DFT results

r2SCAN on HSE06 geometries run on 4H-carborundum, silicon-site platinum, 4H polytype, charge -2, spin 1, on the hexagonal site of Si, about C3v symmetry, nucleus: C with 3 Si at 1.80 to 1.81 Å and 1 Pt at 2.13 Å, 2.13 Å from the atom with the most spin (remark: the ground state is unsure) finished: N↑ − N↓ in the atom's Voronoi cell = 0.042 electrons
r²SCAN run on interstitial K near the Si4O5N2/Si(001) interface, 0.3 Å into the Si from interface 2, bonded to 1 H + 2 N + 6 O at charge +1, bonded to 1 H + 2 N + 2 O + 2 Si at charge -1 (remark: one site in one model; one charge is only metastable; includes a wider rearrangement of the stack; the same calculation in HSE06 missed its lab check) finished: Fermi energy relative to the Si VBM at which charge states 0 and -1 are equally stable = 0.84 eV
HSE06 (partly with r2SCAN force constants) + T-matrix and Boltzmann transport run on zinc-blende gallium monophosphide, gallium-site ruthenium, defect charge +1, carrier-phonon scattering not included (remark: the same calculation in r2SCAN missed its lab check on dopants that give free carriers; the defect's scattering is probably a little low; from a small supercell, whose images affect the defect strongly) finished: defect concentration for a 10% reduction in lattice thermal conductivity at room temperature = 2.8e+19 per cm³, defect concentration for a 50% reduction in lattice thermal conductivity at room temperature = 3.9e+20 per cm³
DD-PBE0 on HSE06 geometries run on baddeleyite-type hafnium(IV) oxide, pair made of hafnium-site titanium and oxygen-site nitrogen, charge 0, spin 1/2, on the O site with 3 Hf at a mean 2.08 Å, about C1 symmetry, nucleus: O with 3 Hf at 2.04 to 2.14 Å, 2.8 Å from the atom with the most spin (remark: this charge is never the stable one) finished: isotropic part of the ¹⁷O hyperfine tensor = -5.94 MHz, ¹⁷O dipolar hyperfine coupling T (A∥ = a_iso + 2T) = -4.13 MHz, electric quadrupole interaction constant eQV_zz/h of O-17 = -0.62 MHz, N↑ − N↓ in the atom's Voronoi cell = 0.024 electrons